DFT results

Task: estimate the HSE result for YBO2Se (1 0 0) (Cmc21, #36) (11.2 Å film).
Answer: ionization energy 5.68 eV

Task: estimate the r²SCAN result for a neutral vacancy on the nitrogen sublattice (site 1 of 7) in Sc4In2AlN7 (Imm2, #44) (28-atom cell).
Answer: calculated maximum bandgap in the neighbourhood of the Fermi energy 1.156 eV and calculated gap between the highest occupied and lowest unoccupied levels 0.000 eV

Task: estimate the GGA-PBEsol result for platinum on the iridium site (site 1 of 2) in Hf2Ir2CoNiAl2 (P-4m2, #115) (1 in 8).
Answer: electronic DOS in a window of about ±0.4 eV centered on the Fermi energy 0.545 states/eV per atom, spin polarization around the Fermi energy 5.92 % and largest local magnetic moment (spin contribution) 1.053 μ_B

Q: What does GGA-PBEsol give for niobium on the bismuth site in SrBi2O6 (P-31m, #162) (16.7% Nb) (remark: doubtful: two programs disagree under PBEsol)?
A: The refractive index at a wavelength of 193 nm is 2.325.

Q: What does r²SCAN give for MnAl5 (10-10) (P6322, #182) (4.1 Å film)?
A: The electronic DOS in a window of about ±0.2 eV centered on the Fermi energy is 0.497 states/eV per atom, the spin polarization around the Fermi energy is -26.17 % and the largest local magnetic moment (spin contribution) is 3.164 μ_B.

Task: estimate the N12-SX result for In2GaAl2P3Sb2 (C2, #5).
Answer: calculated bandgap 1.48 eV

Q: What does vdW-DF3-opt2 give for ordered Si0.5Ge0.25Sn0.25 (R3m, #160)?
A: The calculated gap between the highest occupied and lowest unoccupied levels is 0.000 eV.

Task: estimate the MN12-L result for D024 TiPd3 (P63/mmc).
Answer: electronic DOS in a window of about ±0.4 eV centered on the Fermi energy 0.449 states/eV per atom

Task: estimate the HSE result for Ba2SiSe2S2 (P21/m, #11).
Answer: theoretical density 4.285 g/cm^3, mean nearest-neighbour distance 2.462 Å, a 6.712 Å, b 7.045 Å, c 9.090 Å and conventional unit cell angle β 108.9 deg

Q: What does r²SCAN+rVV10 give for a neutral sulfur-on-nickel antisite in NiAgS4 (P2/c, #13) (24-atom cell)?
A: The electronic DOS in a window of about ±0.4 eV centered on the Fermi energy is 0.507 states/eV per atom.

Task: estimate the r²SCAN+D4 result for a neutral vacancy on the tellurium sublattice (site 1 of 2) in Sb4Te2Se (C2/m, #12) (42-atom cell, from the pure elements) (remark: doubtful: it includes the strain energy of another functional's geometry).
Answer: defect formation enthalpy ΔHf 1.71 eV

Q: What does HSE give for RuCo5Al6 (Cmmm, #65) (remark: doubtful: it includes the strain energy of another functional's geometry)?
A: The E_f is -0.55 eV/atom.

Q: What does LDA give for Sc2ZrCoCu2Al3 (Amm2, #38)?
A: The electronic DOS in a window of about ±0.4 eV centered on the Fermi energy is 0.873 states/eV per atom.

Q: What does r²SCAN+D3(BJ) give for sodium on the tin site in rutile SnO2 (P42/mnm, #136) (25% Na)?
A: The calculated maximum bandgap in the neighbourhood of the Fermi energy is 1.148 eV and the calculated gap between the highest occupied and lowest unoccupied levels is 0.000 eV.
In experiments on SnO2 (P42/mnm), the band gap is 3.6 eV (n-type).

Q: What does GGA-PBEsol give for La3FeAl3Si2 (10-10) (P-62m, #189) (6.1 Å film)?
A: The surface formation energy is 1.24 J/m2.

Task: estimate the LDA result for Ti10BC5Si4 (P2/m, #10) (remark: doubtful: it includes the strain energy of another functional's geometry).
Answer: ΔH_mix relative to Ti5C3Si2 (R-3m) and Ti5B3Si2 (R-3m) -4.860 meV/atom

Task: estimate the SOGGA11-X result for Cd2ZnHg3S3Se3 (Cm, #8) (remark: doubtful: it includes the strain energy of another functional's geometry).
Answer: ΔH_mix relative to Cd2Hg4S3Se3 (Cm) and Cd2Zn4S3Se3 (Cm) 13.52 meV/atom

Task: estimate the GGA-PBEsol result for LaFeCN (P4/nmm, #129).
Answer: B0 201 GPa

Q: What does r²SCAN give for a neutral gallium-on-cobalt antisite in FeCoGa (I4mm, #107) (27-atom cell, from the pure elements) (remark: doubtful)?
A: The defect formation enthalpy ΔHf is 1.28 eV.

Q: What does HSE give for UCu2Si2 (1 0 0) (I4/mmm, #139) (3.9 Å film) (remark: doubtful: the result may have an error that comes from the set-up or the analysis)?
A: The largest local magnetic moment (spin contribution) is 2.572 μ_B.

Task: estimate the GGA-PBEsol result for a neutral Nd vacancy in NdTl3 (Pm-3m) (32-atom cell).
Answer: electronic DOS in a window of about ±0.4 eV centered on the Fermi energy 1.801 states/eV per atom, spin polarization around the Fermi energy 8.18 %, net magnetic moment of the simulation cell (spin only) 3.349 μ_B and largest local magnetic moment (spin contribution) 3.452 μ_B

Task: estimate the HSE03 result for InHBr (0 0 1) (C2/m, #12) (17.9 Å film) (remark: doubtful: it includes the strain energy of another functional's geometry).
Answer: surface formation energy 0.06 J/m2

Q: What does GGA-PBEsol give for a neutral S-on-Pd antisite in U2PdS4 (Fdd2) (28-atom cell, from the pure elements)?
A: The defect formation enthalpy ΔHf is 0.53 eV.

Task: estimate the r²SCAN result for PtIn5 (1 0 0) (P21/m, #11) (4.2 Å film).
Answer: surface formation energy 0.63 J/m2

Task: estimate the r²SCAN+D3(BJ)-ATM+SOC result for Mg2HgZnS4 (I-42m, #121).
Answer: hole effective mass (harmonic mean over directions) 0.506 m_0

Task: estimate the GGA-PBEsol result for Cu7Ge (Fm-3m, #225) (remark: doubtful).
Answer: electronic DOS in a window of about ±0.4 eV centered on the Fermi energy 0.311 states/eV per atom

Q: What does r²SCAN give for Sc7TiMo2Al6 (C2) (remark: doubtful: it includes the strain energy of another functional's geometry)?
A: The ΔH_mix relative to Sc4MoAl3 (I4/mmm) and Ti4MoAl3 (I4/mmm) is -8.005 meV/atom.

Task: estimate the r²SCAN result for SnS (1 1 0) (P4/nmm, #129) (8.8 Å film).
Answer: CBM depth below vacuum 3.88 eV
Experiment gives SnS (Pnma) an electron affinity of 3.65 eV (single crystal, 300 K, XPS and IPES).

Task: estimate the r²SCAN result for the (10-10) surface of Mg3La3IrPd2 (P-62m) (19.4 Å film).
Answer: vacuum work function 2.76 eV

Task: estimate the r²SCAN+D3(BJ) result for a neutral antimony-on-zinc antisite in Sr2ZnNSb (P21/m, #11) (30-atom cell, from the pure elements) (remark: doubtful: it includes the strain energy of another functional's geometry).
Answer: defect formation enthalpy ΔHf 1.62 eV

Q: What does vdW-DF-C09 give for Tl2LiAgI2Cl2 (Pmm2, #25)?
A: The hole effective mass (harmonic mean over directions) is 0.518 m_0.

Task: estimate the GGA-PBEsol result for the (100) surface of RuCoNi (C2/m) (15.7 Å film).
Answer: vacuum work function 4.74 eV